Cr1 F11 Na1 Zr2 (space group C2/m, #12) by r2SCAN+U => atomic volume 14.6 A^3/atom
K3 La2 Pm1 Te6 (space group C2/m, #12) by r2SCAN+rVV10 => VB1–VB2 splitting 0.00 eV
Ag3 Ba2 Sb4 Zn1 (space group P-4m2, #115) by r2SCAN+rVV10 => Sb 5s orbital occupancy per atom 1.8, normalized first moment of the occupied Sb 5s projected density of states about EF -9.53 eV, Sb 5p orbital occupancy per atom 4.2, normalized first moment of the occupied Sb 5p projected density of states about EF -2.92 eV
Cr1 Ni3 Pt12 (space group P4/mmm, #123) by r2SCAN meta-GGA => atomic volume 14.4 A^3/atom